DFT (PBEsol) gives In4GaSb5 (R3m) an E_f of -0.1 eV per atom. HSE06 hybrid DFT predicts that Sn4CdTe5 (I4/m, tetragonal) has an E_f of -0.3 eV per atom. PET-MAD-S 1.6 (machine-learned potential) gives Li2GaF5 (P4/mmm) an E_f of -2.7 eV per atom. r2SCAN meta-GGA gives ScAlF6 (Fm-3m, cubic) an E_f of -4.1 eV per atom. DFT (PBEsol) gives K2InH5 (P4/mmm, tetragonal) an E_f of -0.1 eV per atom. PET-OMAD-S (machine-learned potential) predicts that Rb2LiIrBr6 (P-3m1, trigonal) has an E_f of -1.3 eV per atom. r2SCAN meta-GGA gives ScCd2 (P6/mmm, hexagonal) an E_f of -0.3 eV per atom. DFT (PBEsol) predicts that TiNbWN3 (P-6) has an E_f of -1.3 eV per atom. DFT (PBEsol) predicts that NaInSe2 (P-6m2, hexagonal) has an E_f of -0.5 eV per atom. PET-OMAD-S+D3(BJ) (machine-learned potential) gives ordered ScSi0.5Ge0.5Se3 (R3, rhombohedral) an E_f of -1.0 eV per atom. HSE06 hybrid DFT gives CaAlSi (I41md, tetragonal) (remark: doubtful: it includes the strain energy of another functional's geometry) an E_f of -0.4 eV per atom. MACE-MPA-0 (machine-learned potential) gives Ta2VCo2Ru (C2/m, monoclinic) an E_f of -0.3 eV per atom. DFT-LDA gives BaSr2Ca2O5 (C2/m) an E_f of -3.3 eV per atom. SevenNet-l3i5 (machine-learned potential) gives SrZnOTe (P63mc, hexagonal) an E_f of -1.6 eV per atom. SCAN gives Sc3RuGa2Al3 (P-62m, hexagonal) an E_f of -0.8 eV per atom. PET-MAD-S 1.6 (machine-learned potential) predicts that BaPtSb (P-6m2, hexagonal) has an E_f of -1.1 eV per atom. r2SCAN+D3(BJ) predicts that AuAsS2 (Cm, monoclinic) has an E_f of 0.0 eV per atom. rVV10 predicts that CdMgSn (P4/nmm, tetragonal) has an E_f of -0.1 eV per atom. HSE06 hybrid DFT predicts that KScTeSe (P1, triclinic) has an E_f of -1.6 eV per atom. DFT (PBEsol) gives B2PSb (I-42d, tetragonal) an E_f of 0.0 eV per atom. optB88-vdW predicts that ordered ZrSe1.75S0.25 (Cm, monoclinic) (remark: doubtful: it includes the strain energy of another functional's geometry) has an E_f of -1.4 eV per atom. HSE06 hybrid DFT gives KLi4NBr2 (R-3m) an E_f of -1.0 eV per atom. HSE06 hybrid DFT predicts that LaZnSi (Pmmm, orthorhombic) (remark: doubtful: it includes the strain energy of another functional's geometry) has an E_f of -0.7 eV per atom. r2SCAN meta-GGA predicts that Mn3HgS2Te2 (P3m1) (remark: not the ground state) has an E_f of -0.6 eV per atom. MACE-MPA-0 (machine-learned potential) predicts that Sc3MnPb2 (P-3m1, trigonal) has an E_f of -0.2 eV per atom. DFT (PBEsol) gives Sr5MgN2Sb2 (I4/mmm) an E_f of -0.9 eV per atom. HSE06 hybrid DFT predicts that Pb3HgSeTe3 (Amm2, orthorhombic) has an E_f of -0.4 eV per atom. r2SCAN+D3(BJ) gives ordered YNaSTe0.5Se0.5 (Amm2, orthorhombic) an E_f of -1.9 eV per atom. HSE06 hybrid DFT gives Y2AgAu3In2 (P-4m2, tetragonal) an E_f of -0.7 eV per atom. WC gives MgSc2O (R3m) (remark: doubtful: it includes the strain energy of another functional's geometry) an E_f of -1.5 eV per atom. N12 gives sodium tetraiodoaluminate (I-4, tetragonal) an E_f of -0.8 eV per atom. MACE-MPA-0 (machine-learned potential) gives ordered ScPt2Zn0.5Cd0.5 (Cmmm, orthorhombic) an E_f of -0.9 eV per atom.